1. YScAl4N6 [Pm]: PBEsol minimum first-shell coordination distance d_min of Al 1.998 Å, maximum distance from Al to its first-shell neighbors 2.217 Å
2. monoclinic Al3Ga3In2P6Sb2 [Cm, No. 8]: r2SCAN minimum first-shell coordination distance d_min of Al 2.348 Å, maximum distance from Al to its first-shell neighbors 2.666 Å
3. monoclinic Al2N4SnZn [Pm, No. 6]: r2SCAN minimum first-shell coordination distance d_min of Al 1.866 Å, maximum distance from Al to its first-shell neighbors 2.019 Å